First-principles data

Task: estimate the r²SCAN+rVV10//rev-vdW-DF2 result for the surface reaction CCHCO_ads → CHC_ads + CO_ads over Ru(101̄5) (remark: the same calculation in rev-vdW-DF2 missed its lab check).
Answer: transition-state energy relative to the adsorbed reactant 0.26 eV

Task: estimate the HSE06 result for the P-vacancy pair (P_{Si}–V_{O}) in α-quartz silicon dioxide (P3₂21, trigonal) (charge 0, spin 1/2, about C1 symmetry, nucleus: Si with 3 O at 1.64 Å, with the most spin) (remark: the isotropic part lacks core polarization).
Answer: smallest-magnitude principal value of the ²⁹Si hyperfine tensor -939 MHz, ²⁹Si principal hyperfine coupling constant (intermediate in magnitude) -942 MHz and ²⁹Si A-tensor eigenvalue of greatest magnitude -1061 MHz

Q: What does rev-vdW-DF2 give for one Pt atom on free-standing monolayer 1H-TaS2 with two S vacancies, one in each face and as close as they can be (at the transition state for passing through)?
A: The atom–sheet distance, measured from the sheet's mid-plane is 0.00 Å, the Bader partial charge of platinum is -0.95 e, the Hirshfeld moment on Pt is 0.00 Bohr magnetons, the total magnetization is 0 Bohr magnetons, the d_min(Pt–Ta) is 2.44 Å and the structural deformation energy of the sheet is 1.01 eV.

Task: estimate the r²SCAN+rVV10 result for an unsupported (101) nanosheet comprising 8 cationic layers of orthorhombic Pca21-ZrO₂ (polar axis c, in-plane lattice relaxed, with areas as cut, with 1 × (OH⁻ added on the positive face and H⁺ added on the negative face) per 37 Å² cell) (remark: not checked against measurements).
Answer: average bond length in cation layer 7 from the positive polar surface 2.130 Å and average bond length in cation layer 8 from the positive polar surface 2.076 Å

Task: estimate the PBEsol result for Ag on Ni's site next to a vacancy of Ni in MnP-type NiSi (Pnma) (in the lowest form on its migration path) (remark: a rival form or path lies close; not checked against measurements).
Answer: defect relaxation volume 3.6 Å^3

Q: What does r2SCAN give for the TaSi₂/O/TaSi₂ stack ((0001)-oriented C40 leads, 6.7 O atoms/nm²) (written bottom/top, parallel close-packed rows) (remark: an idealized interface; a lower structure may exist)?
A: The net Bader charge per unit area of the O is -10.5 e/nm².

Task: estimate the PBEsol ΔSCF on HSE06 geometries result for the mean line of the regular Si atoms inside the Si in a stack of Si₃N₄/Si(001) (remark: one small model of the interface).
Answer: binding energy of the Si 2p core level from the top of the silicon valence band, calibrated using one experimental line 99.61 eV

Q: What does LAK on r²SCAN geometries give for an O atom (bonded to 2 In and 2 Zn; 2.47 Å from the defect) at interstitial H (charge -1; as a hydroxyl; nearest metals Zn at 2.4 Å, In at 2.5 Å, Zn at 2.6 Å, In at 2.6 Å and Zn at 2.8 Å) in amorphous indium zinc oxide with an atomic In:Zn ratio of 1:3 (remark: such values missed their lab check; a learned potential made the glass; metals trap two of the electrons, and in HSE06 such forms are almost never as stable as charge +1; includes a lasting rearrangement of the glass)?
A: The ¹⁷O NMR quadrupolar coupling parameter C_Q is -2.18 MHz.

Q: What does BEEF-vdW on rescaled rev-vdW-DF2 geometries give for substitutional C at a top-layer Si site of the Si-terminated Mo₃Si(110) surface (remark: the same calculation in rev-vdW-DF2 missed its lab check on pure metals)?
A: The ΔE for host + CH₄(g) → host with C in place of one Si + 2 H₂(g) + Si(s) is 3.17 eV and the segregation energy ΔE_seg referenced to a like site 3.2 Å beneath the surface (negative values favour this site) is -1.84 eV.

Q: What does RPBE//rev-vdW-DF2 give for the reaction cyclo[CCH2CH2CHCHCHCH2CH]* → cyclo[CCH2CHCHCHCHCH2CH]* + H* on Al-terminated θ-CuAl2(001) (remark: not checked against measurements)?
A: The energy of reaction with all species adsorbed separately is 0.42 eV.

Q: What does r2SCAN give for an O atom (bonded to 3 Ga; 2.38 Å from the defect) (the lower in shift of 2 such) at interstitial H (charge -1; as a hydroxyl; nearest metals Ga at 2.4 Å, Zn at 2.4 Å, Ga at 2.7 Å, Ga at 2.8 Å and Ga at 2.8 Å) in amorphous gallium zinc oxide with an atomic Ga:Zn ratio of 1:1 (remark: not checked against measurements; a learned potential made the glass; metals trap two of the electrons, and in HSE06 such forms are almost never as stable as charge +1; includes a lasting rearrangement of the glass; without the cell's charged background, about 0.2 eV higher per unit of positive charge; with the core hole its sign may differ)?
A: The initial-state ΔBE(O 1s) vs. the O mean in the defect-free film is 0.27 eV and the initial-state contribution to the O 1s binding energy shift, referenced to the same atom with no defect present is -0.07 eV.

Task: estimate the harmonic transition-state theory on r²SCAN+rVV10//rev-vdW-DF2 result for the reaction HI* → H* + I* on Al/Ni-terminated NiAl(110) precovered with 4.3 I per nm² (0.94 nm² cell) (remark: the same calculation in rev-vdW-DF2 missed its lab check on clean surfaces' barriers; any barrier to entering the layer is left out).
Answer: log10(reaction probability per collision from the gas) at 300 °C, site blocking by the layer ignored -0.2

Q: What does PBE0-D3(BJ) give for gaseous Sn(OAc)2?
A: The shortest Sn-O distance, centre to ligand is 2.180 Å, the d_max(Sn-O), center to ligand is 2.319 Å, the intrinsic atomic orbital partial charge on the central tin is 1.00 e and the q_Bader(Sn), central atom is 1.40 e.

Task: estimate the ωB97M-V//ωB97X-D3(BJ) result for the gas-phase dissociation GaH(NMe2)2⁺ → Ga(NMe2)2⁺ + H (remark: not checked against measurements).
Answer: E_diss at 0 K 2.23 eV

Task: estimate the PBEsol + Landauer transport result for phosphorus on the Ru sublattice at the Σ3 (112)[11̄0] symmetric tilt grain boundary in RuAl with the CsCl structure (solute coverage of 4.59 nm⁻²) (remark: the same calculation in r2SCAN missed its lab check on pure metals' clean boundaries; the solute changed the boundary's structure; may not be converged).
Answer: solute contribution to the specific grain boundary resistance 1.44 fΩ m², area-specific resistance 2.06 fΩ m², ⟨R⟩, average electron reflection probability 73.8 % and specific Landauer conductance (per unit area) 0.3576 ×10¹⁵ S/m²

Q: What does r2SCAN give for a Ga atom (bonded to 4 O; 2.98 Å from the defect) at interstitial H (charge +1; as a hydroxyl; nearest metals In at 2.5 Å, Zn at 2.5 Å, Zn at 2.7 Å, Zn at 2.7 Å and In at 2.7 Å) in amorphous InGaZnO4 (cooled at 270 K/ps) (remark: not checked against measurements; a learned potential made the glass; without the cell's charged background, about 0.2 eV higher per unit of positive charge; with the core hole its sign may differ)?
A: The initial-state ΔBE(Ga 1s) vs. the Ga mean in the defect-free film is -0.16 eV and the initial-state contribution to the Ga 1s binding energy shift, referenced to the same atom with no defect present is 0.11 eV.